Task: estimate the HSE06 result for Sc4Cu2ZnAl in R-3m (remark: doubtful: it includes the strain energy of another functional's geometry).
Answer: formation enthalpy -0.36 eV/atom

Task: estimate the HISS result for neutral Al on the Ge site in Zr3CuAl3Ge2 in P-62m (calculated in a cell of 27 atoms).
Answer: near-Fermi-level density of states (DOS, window half-width ≈ 0.4 eV) 0.246 states/eV per atom

Task: estimate the PBEsol result for neutral B in an interstitial position in SrCu2Al3 in Cmcm (calculated in a cell of 24 atoms).
Answer: near-Fermi-level density of states (DOS, window half-width ≈ 0.4 eV) 0.326 states/eV per atom

Task: estimate the PBEsol result for a substitutional Ag impurity at the Pt site in PtPd3Al3Si in R3 (site fraction 1/4).
Answer: near-Fermi-level density of states (DOS, window half-width ≈ 0.4 eV) 0.271 states/eV per atom